Within r2SCAN+rVV10, cubic Mo (110) deposited on orthorhombic Cu₃Ge (100) is found to have a work of separation of 3.73 J/m², a shortest distance across of 2.48 Å and a contact potential of -0.236 eV.

Within r2SCAN+rVV10, Pnma BeAl2O4(100) on Cmce Bi2TeO6(110) is found to have a work of separation of 2.09 J/m², a shortest distance across of 1.77 Å and an interface dipole of -0.348 eV.

cubic Ir (100) deposited on cubic NaCl (100) was studied in r2SCAN+rVV10 (remark: this method failed a lab check: work of separation), where its work of separation equals 0.702 J/m².

cubic Pt (100) deposited on tetragonal NbPd₃ (001), fit 2 was studied in r2SCAN+rVV10, where its work of separation equals 6.79 J/m², its shortest distance across equals 2.72 Å and its contact potential equals 1.01 eV.

Within r2SCAN+rVV10, cubic Na (110) deposited on monoclinic Lu₂WO₆ (001) (remark: this method failed a lab check: work of separation) is found to have a work of separation of 1.05 J/m².

hexagonal Lu (10-10) deposited on cubic LaAlO₃ (100) was studied in r2SCAN+rVV10 (remark: this method failed a lab check: work of separation), where its work of separation equals 2.04 J/m².

Within r2SCAN+rVV10, cubic KH (100) deposited on orthorhombic Ta₃N₅ (001) is found to have a work of separation of 1.43 J/m², a shortest distance across of 1.84 Å and an interface dipole of -2.17 eV.

Within r2SCAN+rVV10, cubic Na (111) deposited on rhombohedral CdCl₂ (0001) (remark: this method failed a lab check: work of separation) is found to have a work of separation of 0.277 J/m².

rhombohedral CdCl₂ (0001) deposited on cubic Na₂Te (111) was studied in r2SCAN+rVV10, where its work of separation equals 0.174 J/m², its shortest distance across equals 3.00 Å and its interface dipole equals -0.00435 eV.

tetragonal CrO₂ (100) deposited on orthorhombic CuSe₂ (101), fit 2 was studied in r2SCAN+rVV10, where its work of separation equals 0.810 J/m², its shortest distance across equals 1.97 Å and its contact potential equals 1.20 eV.

Within r2SCAN+rVV10, hexagonal ZnO (10-10) deposited on tetragonal HfO₂ (001) is found to have a work of separation of 1.57 J/m², a shortest distance across of 1.95 Å and an interface dipole of -0.794 eV.

Within r2SCAN+rVV10, cubic NaBr (110) deposited on cubic Li₂Se (110) is found to have a work of separation of 0.688 J/m², a shortest distance across of 2.64 Å and an interface dipole of -0.754 eV.

Within r2SCAN+rVV10, hexagonal ZnO (11-20) deposited on orthorhombic Ta₃N₅ (110) is found to have a work of separation of 1.61 J/m², a shortest distance across of 1.97 Å and an interface dipole of 0.191 eV.

rhombohedral TeO₃ (01-12) deposited on orthorhombic GeAsSe (001) was studied in r2SCAN+rVV10, where its work of separation equals 1.04 J/m², its shortest distance across equals 1.76 Å and its interface dipole equals 3.17 eV.

Within r2SCAN+rVV10, cubic LaMg₃ (100) deposited on cubic CaO (100), fit 2 (remark: this method failed a lab check: work of separation) is found to have a work of separation of 0.705 J/m².

Pa-3 PdSb2(100) on Pnma SrH2(001) was studied in r2SCAN+rVV10 (remark: this method failed a lab check: work of separation), where its work of separation equals 0.760 J/m².

cubic NaBr (100) deposited on orthorhombic PdSe₂ (001) was studied in r2SCAN+rVV10, where its work of separation equals 0.323 J/m², its shortest distance across equals 3.09 Å and its interface dipole equals -0.164 eV.

Within r2SCAN+rVV10, W(110) on NbN(001) (rock salt structure) is found to have a work of separation of 3.48 J/m², a work of adhesion (at most twice the metal's surface energy) of 3.48 J/m², a contact angle of 96.4 degrees and a spacing of 2.13 Å.

hexagonal Ti₃Al (20-21) deposited on cubic NaBr (110), fit 3 was studied in r2SCAN+rVV10 (remark: this method failed a lab check: work of separation), where its work of separation equals 0.684 J/m².

Within r2SCAN+rVV10, tetragonal SnO₂ (100) deposited on tetragonal ZrO₂ (001) is found to have a work of separation of 1.94 J/m², a shortest distance across of 2.00 Å and an interface dipole of 0.675 eV.

orthorhombic W₂C (101) deposited on cubic ScPtSb (110) was studied in r2SCAN+rVV10 (remark: this method failed a lab check: work of separation), where its work of separation equals 2.94 J/m².

orthorhombic Cu₃Al (100) deposited on rhombohedral B₆O (10-11) was studied in r2SCAN+rVV10 (remark: this method failed a lab check: work of separation), where its work of separation equals 3.16 J/m².

Within r2SCAN+rVV10, monoclinic InTaO₄ (010) deposited on orthorhombic MgNb₂O₆ (010) is found to have a work of separation of 2.38 J/m², a shortest distance across of 2.12 Å and an interface dipole of -0.640 eV.

orthorhombic CaZrO₃ (001) deposited on orthorhombic LaRhO₃ (001) was studied in r2SCAN+rVV10, where its work of separation equals 3.21 J/m², its shortest distance across equals 2.07 Å and its interface dipole equals -0.150 eV.

P63mc ZnO(11-20) on Pnma Ca2GeO4(010), fit 2 was studied in r2SCAN+rVV10, where its work of separation equals 1.28 J/m², its shortest distance across equals 1.89 Å and its interface dipole equals 1.56 eV.

Within r2SCAN+rVV10, the Os (0001)/Ta-terminated TaN (10−12) (tungsten carbide structure) interface is found to have a work of separation of 4.99 J/m², a work of adhesion (at most twice the metal's surface energy) of 4.99 J/m², a contact angle of 68.4 degrees and a spacing of 1.79 Å.

Within r2SCAN+rVV10, hexagonal GaN (11-20) deposited on cubic ZnS (100) is found to have a work of separation of 1.58 J/m², a shortest distance across of 1.93 Å and an interface dipole of 0.610 eV.

cubic NaF (100) deposited on monoclinic Zn₃Mo₂O₉ (101), fit 2 was studied in r2SCAN+rVV10, where its work of separation equals 0.461 J/m², its shortest distance across equals 1.99 Å and its interface dipole equals -1.05 eV.

cubic KBr (100) deposited on orthorhombic Ca₂SnO₄ (010), fit 3 was studied in r2SCAN+rVV10, where its work of separation equals 0.711 J/m², its shortest distance across equals 2.53 Å and its interface dipole equals 0.162 eV.

Within r2SCAN+rVV10, P-3m1 MgO2H2(0001) on F-43m CdTe(110) is found to have a work of separation of 0.176 J/m², a shortest distance across of 2.76 Å and an interface dipole of -0.176 eV.

Within r2SCAN+rVV10, orthorhombic Li₃PO₄ (100) deposited on tetragonal HfSiO₄ (110) is found to have a work of separation of 0.464 J/m², a shortest distance across of 2.00 Å and an interface dipole of 0.485 eV.

Within r2SCAN+rVV10, tetragonal WSi₂ (110) deposited on cubic SrTiO₃ (110) (remark: this method failed a lab check: work of separation) is found to have a work of separation of 1.38 J/m².